Computed values

According to DFT-r2SCAN, Ba2AlSnP (space group P2_1/m) has a mean first-shell distance ⟨R⟩ for the Al site of 2.282 angstrom.
According to DFT-PBEsol, Al4NP2As (space group Pm) (using the Ga4NP2As cell parameters) (remark: doubtful: the result may have an error that comes from the set-up or the analysis) has a mean first-shell distance ⟨R⟩ for the Al site of 2.238 angstrom.